DFT results

* In-Zn-O in the amorphous phase (In:Zn at. ratio 1:2), Zn atom (neighbours O at 1.97, 2.00 and 2.04 Å; H at 1.67 Å; nearest metal Zn at 2.79 Å; 1.67 Å from the defect) at an O vacancy holding one H (charge +1; as H on metal; the missing O was bonded to 4 Zn; nearest metals Zn at 1.9 Å, Zn at 1.9 Å, Zn at 2.4 Å, Zn at 3.1 Å and Zn at 3.2 Å): HSE06 on r2SCAN geometries (remark: such values missed their lab check; a learned potential made the glass) quadrupole coupling C_Q of ⁶⁷Zn 15.3 MHz, field-gradient asymmetry η 0.40
* amorphous In-Ga-Zn oxide (In:Ga:Zn = 2:1:3), Zn atom (bonded to 4 O; 3.18 Å from the defect) at interstitial H (charge -1; as a hydroxyl; nearest metals Zn at 2.5 Å, Zn at 2.5 Å, In at 2.7 Å, Ga at 2.7 Å and Zn at 3.2 Å): r²SCAN (remark: such values missed their lab check; a learned potential made the glass; it may ionize in a larger cell; metals trap two of the electrons, and in HSE06 such forms are almost never as stable as charge +1) quadrupole coupling C_Q of ⁶⁷Zn 23.2 MHz, field-gradient asymmetry η 0.30
* a-In–Ga–Zn–O with cation ratio In:Ga:Zn = 1:3:2, Zn atom (bonded to 4 O and 1 H; to 5 O without the defect; 1.93 Å from the defect) at an O vacancy holding two H (charge 0; as two H on metals; the missing O was bonded to 2 Ga and 2 Zn; nearest metals Zn at 1.9 Å, Ga at 2.0 Å, Ga at 2.1 Å, Zn at 2.4 Å and Zn at 3.4 Å): LAK on r2SCAN geometries (remark: such values missed their lab check; a learned potential made the glass) quadrupole coupling C_Q of ⁶⁷Zn -13.3 MHz
* Ga-Zn-O in the amorphous phase (Ga:Zn at. ratio 1:5), Zn atom (bonded to 4 O; 3.56 Å from the defect) at an O vacancy with one H 2.4 Å away (charge -1; as H on metal; the missing O was bonded to 4 Zn; the metals nearest to the vacant site are Zn at 1.6 Å, Zn at 1.6 Å, Zn at 1.8 Å, Zn at 2.3 Å and Zn at 3.2 Å): HSE06 on r2SCAN geometries (remark: such values missed their lab check; a learned potential made the glass; the structure isn't a minimum in HSE06; it may ionize in a larger cell; metals trap two of the electrons, and in HSE06 such forms are almost never as stable as charge +1) quadrupole coupling C_Q of ⁶⁷Zn 28.1 MHz